the aqueous cleavage of the Si-O bond of SiF3-OHf(OH)3 (a cluster model of a silicate of Hf) by water, 3 further explicit waters, in pure water, associative path
functional: ωB97M-V/SMD//B3LYP-D4
remark: this method missed its lab check; in ωB97M-V/SMD it lies below a neighboring minimum, so is no barrier from that side; includes the metal's uptake of water; the metal may hold too few waters; forms with a further bridge, which can be much lower, were left out
ΔG(isolated reactants → H-transfer TS4) at 25 °C: -31.4 kJ mol⁻¹

Zr-O bond breaking by H2O2(aq), without O-O scission, in ZrO2 modeled as a Zr(OH)2F-OZr(OH)3 cluster, pathway with the entering group first bound to the metal, at 1 M etchant with 3 more explicit waters
functional: r2SCAN-D4/SMD//B3LYP-D4
remark: this method missed its lab check; includes the metal's uptake of water; the metal may hold too few waters; forms with a further bridge, which can be much lower, were left out
Gibbs free energy of the fourth transition state (2 H transfers) relative to the separated reactants at 25 °C: -79.9 kJ mol⁻¹
Gibbs energy of the fourth intermediate relative to the separated reactants, with the bond whole and a new group other than water on the metal, 25 °C: -117.2 kJ mol⁻¹
relative Gibbs energy of transition state 5 (Zr–O scission, 25 °C, separated reactants = 0): -69.3 kJ mol⁻¹
product-complex free energy at 25 °C, referenced to the free reactants: -91.5 kJ mol⁻¹

aqueous-phase silicon–nitrogen bond hydrolysis assisted by H3PO4 in silicon nitride modeled as the Si(NH2)3-NHSiH3 cluster, microsolvated by 3 extra waters, 1 mol/L etchant, associative route
functional: PBE0-D3(BJ)/SMD//B3LYP-D4
remark: this method missed its lab check
ΔG(isolated reactants → H-transfer TS4) at 25 °C: -36.2 kJ mol⁻¹
ΔG_IM4 relative to the sum of the isolated reactants (adduct, T = 25 °C): -45.4 kJ mol⁻¹
relative Gibbs energy of transition state 5 (Si–N scission, 25 °C, separated reactants = 0): -34.2 kJ mol⁻¹

tin silicate model compound SiF3-OSn(OH)3 undergoing Si–O cleavage by OH⁻ in aqueous medium, microsolvated by 3 extra waters, 1 mol/L etchant, associative route
functional: PBE0-D3(BJ)/SMD//B3LYP-D4
remark: this method missed its lab check; in ωB97M-V/SMD it lies below a neighboring minimum, so is no barrier from that side; includes the metal's uptake of water; the metal may hold too few waters; forms with a further bridge, which can be much lower, were left out
ΔG(isolated reactants → H-transfer TS4) at 25 °C: -91.0 kJ mol⁻¹

nucleophilic cleavage by F⁻ of the Si–N bond in the SiF3-N(SiH3)2 cluster model of Si3N4 in aqueous media, microsolvated by 4 extra waters, 1 mol/L etchant, associative route
functional: LC-ωPBE-D3(BJ)/SMD//B3LYP-D4
remark: this method missed its lab check
fourth transition-state free energy with respect to infinitely separated reactants (silicon–nitrogen bond cleavage, 25 °C): -28.6 kJ mol⁻¹
product-complex free energy at 25 °C, referenced to the free reactants: -52.9 kJ mol⁻¹

attack of HF2⁻(aq) that breaks the Ti–O bond of Ti(OSiH3)2(OH)-OSiH3 (a cluster representing titanium silicate), pathway with the entering group first bound to the metal, at 1 M etchant with 3 more explicit waters
functional: ωB97M-V/C-PCM//B3LYP-D4
remark: this method missed its lab check; no saddle was found, so a constrained structure stands in for it; includes the metal's uptake of water; the metal may hold too few waters; forms with a further bridge, which can be much lower, were left out
fourth transition-state free energy with respect to infinitely separated reactants (titanium–oxygen bond cleavage, 25 °C): -4.0 kJ mol⁻¹

aqueous-phase Hf–O bond scission in the cluster model Hf(OH)3–OZr(OH)3 of doped or mixed HfO2, etchant H2O2 with its O–O bond unbroken, pathway with the entering group first bound to the metal, at 1 M etchant with 3 more explicit waters
functional: r2SCAN-D4/SMD//B3LYP-D4
remark: this method missed its lab check; includes the metal's uptake of water; the metal may hold too few waters; forms with a further bridge, which can be much lower, were left out
relative Gibbs free energy of transition state 4 at 25 °C (Hf–O bond cleavage and H transfer, separated reactants = 0): -64.8 kJ mol⁻¹
product-complex free energy at 25 °C, referenced to the free reactants: -84.2 kJ mol⁻¹

cleavage of the Si–Ge bond by aqueous HF2⁻ in the SiH2(GeH3)-GeH3 cluster model of SiGe, microsolvated by 6 extra waters, 1 mol/L etchant, associative route
functional: LC-ωPBE-D3(BJ)/SMD//B3LYP-D4
remark: this method missed its lab check; in ωB97M-V/SMD it lies below a neighboring minimum, so is no barrier from that side
ΔG(isolated reactants → H-transfer TS4) at 25 °C: 82.2 kJ mol⁻¹